Simulation summary

Co2PdPt (P4/nmm), (100)-oriented surface, 6.6 Å film | GGA-PBEsol | average nearest-neighbor distance 2.448 Å | distance between the top and bottom atomic planes of the slab 5.478 Å | minimum interatomic distance 2.319 Å
Cl4F2PdRb2 (C2/m), point defect Co_{Pd}, 1 in 4 | GGA-PBEsol | computed E_gap (HOMO-LUMO) 0.094 eV